Calculated properties

* non-crystalline InGaZnO4 formed by cooling at 270 kelvin per picosecond, O atom (bonded to 2 Ga and 1 Zn; 3.60 Å from the defect) at interstitial H (charge -1; as a hydroxyl; nearest metals Ga at 2.5 Å, Ga at 2.6 Å, Zn at 2.6 Å, Ga at 2.8 Å and Zn at 2.9 Å): HSE06 on r2SCAN geometries (remark: such values missed their lab check; a learned potential made the glass; it may ionize in a larger cell; metals trap two of the electrons, and in HSE06 such forms are almost never as stable as charge +1; the sign means little, as η is near 1) ¹⁷O NMR quadrupolar coupling parameter C_Q 4.01 MHz